Simulation summary

According to RPBE + transition-state theory with a kT/h prefactor, an O vacancy near the interface of SiO2 on the polar faces of 4H-SiC (2.6 Å into the amorphous SiO2 from interface 2, the C face, (000-1), of 4H-SiC against SiO2, total charge 0, reaction: Si-Si + H2 → Si-H + H-Si) (remark: one path at one site in one model; not checked against measurements) has a lg(kf/s⁻¹), ZPE-corrected, at 125 °C of -15.2, a lg(kf/s⁻¹), ZPE-corrected, at 400 °C of -3.5, a log10 of the backward rate constant in s⁻¹, including ZPE correction, at 125 °C of -22.3 and a log10 of the backward rate constant in s⁻¹, including ZPE correction, at 400 °C of -7.7. According to r²SCAN+rVV10 + transition-state theory with a kT/h prefactor, a Si dangling bond (backed by two Si and one Ge, a model of the Pb1 centre) near the interface of SiO₂ on Si₀.₅Ge₀.₅(001) strained to the silicon lattice (1.0 Å into the Si0.5Ge0.5 from interface 1, total charge 0, reaction: Si• + HF → Si-F + H) (remark: one path at one site in one model; a route with other bond changes is lower; the released atom ends up bonded, not free; not checked against measurements) has a lg(kf/s⁻¹), ZPE-corrected, at 125 °C of -6.4, a lg(kf/s⁻¹), ZPE-corrected, at 400 °C of 1.7, a log10 of the backward rate constant in s⁻¹, including ZPE correction, at 125 °C of -5.0 and a log10 of the backward rate constant in s⁻¹, including ZPE correction, at 400 °C of 2.6. According to HSE06 + transition-state theory with a kT/h prefactor, an O vacancy near the interface of HfSiO4 on Si(001) (0.4 Å into the amorphous HfSiO4 from interface 1, the upper (001) face of Si against HfSiO4, total charge 0, reaction: the O vacancy + H2 → 2 H on its cations) (remark: one path at one site in one model; not checked against measurements) has a lg(kf/s⁻¹), ZPE-corrected, at 125 °C of 2.6, a lg(kf/s⁻¹), ZPE-corrected, at 400 °C of 7.0, a log10 of the backward rate constant in s⁻¹, including ZPE correction, at 125 °C of 0.4 and a log10 of the backward rate constant in s⁻¹, including ZPE correction, at 400 °C of 5.7. At the RPBE + transition-state theory with a kT/h prefactor level, a regular Ge-O bond near the interface of GeO2 on Ge(001) (1.4 Å into the amorphous GeO2 from interface 1, total charge 0, reaction: Ge-O + H2 → Ge-H + H-O) (remark: one path at one site in one model; may include a change elsewhere in the stack; not checked against measurements) shows a lg(kf/s⁻¹), ZPE-corrected, at 125 °C of -7.2, a lg(kf/s⁻¹), ZPE-corrected, at 400 °C of 1.2, a log10 of the backward rate constant in s⁻¹, including ZPE correction, at 125 °C of -8.6 and a log10 of the backward rate constant in s⁻¹, including ZPE correction, at 400 °C of 0.4.